Calculated properties

compound; symmetry; case; method; remark; result
ScBiO4; P2/c; (001) surface, 10.6 Å film; r2SCAN; -; surface energy 1.38 J/m²
tetragonal intermetallic CrIr; P4/mmm, no. 123; (110)-oriented surface, 13.1 Å film; TASK; doubtful: the cells may be in different spin or electronic states, so their differences needn't come from the stated change; density of states within about 0.2 eV of the Fermi level 0.849 states/eV per atom